* Ca₄N₂BrI in R-3m, rhombohedral: DFT (r2SCAN) θD^el 376.6 K
* MgY₂ in I4/mmm, tetragonal: hybrid DFT (HSE06) θD^el 315.4 K
* Na₃ClBr₂ in P-3m1, trigonal: DFT (r2SCAN) θD^el 251.7 K
* TiNbSb in Pnma, orthorhombic: PET-OMat-S (machine-learned potential) θD^el 346.9 K
* NiMn₂NbO₆ in P1, triclinic: hybrid DFT (HSE06) θD^el 523.4 K
* Ca2Sc3S6 in C2/m: DFT (r2SCAN) θD^el 474.8 K
* BaScAuTe₃ in Cmcm, orthorhombic: DFT (PBEsol) θD^el 179.5 K
* WTi₄ in C2/m, monoclinic: DFT (PBEsol) θD^el 336.4 K
* CrPtF6 in P-1: SevenNet-0 (machine-learned potential) (remark: doubtful) θD^el 270.5 K
* HfV2C2 in Immm: DFT (PBEsol) θD^el 607.7 K
* Rb₄ZrTiAs₄ in I222, orthorhombic, on the lattice of Rb4ZrTiSb4: DFT (r2SCAN) θD^el 129.1 K
* NbRh₂Zn in I4/mmm, tetragonal: DFT (PBEsol) θD^el 386.4 K